PBEsol ΔSCF on r²SCAN+rVV10 geometries gives an F atom (in F5Mo; bonded to Mo; F-Mo 1.85 Å) of reacted MoF6 (split into F5Mo (on Hf and O) and F (on Hf)) on fluorinated monoclinic HfO2(001), with 7.6 bridging F per nm² (coverage 0.95 per nm²) (remark: its lab check passed, but had no case like this; one of several forms of this termination; the surface is metastable, as it has a lower form; other products may be lower; less sure, as electrons probably drifted into a level that the hole pulls down) a core-level F 1s binding energy (from the vacuum level of the adsorbate-free surface, calibrated to one measured line) of 690.86 eV.